With DFT (r2SCAN), we obtain for tetragonal TiO2 (space group P42/mnm) (rutile-type structure, uniaxial tension along [001], other stresses relaxed) (remark: past the first instability in r2SCAN) a separation of the titanium–oxygen neighbours most extended by the load at 1% applied tensile strain of 1.955 Å, a separation of the titanium–oxygen neighbours most extended by the load at 2.5% applied tensile strain of 1.967 Å, a separation of the titanium–oxygen neighbours most extended by the load at 5% applied tensile strain of 1.989 Å, a separation of the titanium–oxygen neighbours most extended by the load at 7.5% applied tensile strain of 2.012 Å, a separation of the titanium–oxygen neighbours most extended by the load at 10% applied tensile strain of 2.036 Å and a separation of the titanium–oxygen neighbours most extended by the load at 12.5% applied tensile strain of 2.061 Å.